DFT results

FeRh4Si2 [R-3m] was studied in PET-OMat-S (machine-learned potential), where its enthalpy of formation equals -0.59 eV/atom.